First-principles data

At the DFT-r2SCAN level, AsCu3S3Se (space group Cm) (biaxial ε∥ = -2.25%, (010) plane) shows a unit-cell parameter a of 7.401 Å, a b-axis length of 7.658 Å, a c-axis lattice parameter of 6.358 Å, a ρ_calc of 4.972 g cm⁻³, an average nearest-neighbor distance ⟨dNN⟩ of 2.259 Å and a smallest first-neighbour distance of sulfur of 2.240 Å.